First-principles data

compound; space group; case; functional; E_rel (reference: C2/m ordering, 52% unlike pairs) [meV/atom]
monoclinic Ti₇C₂N₅; C2/m, #12; C2/m ordered phase, 43% dissimilar pairs; SevenNet-0 (machine-learned potential); 8.541